crystal & case & functional & remark & quadrupole coupling C_Q of ¹⁷O [MHz] \\
\hline
InGaZnO4 (amorphous, low density, 5.53 g/cm³) & O atom (bonded to 1 In and 2 Zn; 3.07 Å from the defect) at interstitial H (charge -1; as H on metal; nearest metals Zn at 1.6 Å, Zn at 2.0 Å, Zn at 2.6 Å, Ga at 3.1 Å and Ga at 3.2 Å) & HSE06 on r2SCAN geometries & such values missed their lab check; a learned potential made the glass; usually not the lowest form at this charge & 5.06 \\